Simulation summary

ZnAuMg in I4mm by DFT-r2SCAN -> width of the hyperbolic frequency range 0.00 eV, average interband ε₂ between 800 and 2500 nm 23